{"formula": "Br7Fe3I", "sg": "P1, triclinic", "xc": "r2SCAN+U+rVV10", "average electron effective mass [m0]": 9.90}